Calculated properties

| crystal | symmetry | functional | highest ⁹³Nb NQR transition frequency ν_NQR [MHz] |
|---|---|---|---|
| RhNbTe2 | Cmce, orthorhombic | r²SCAN+rVV10 | 12.77 |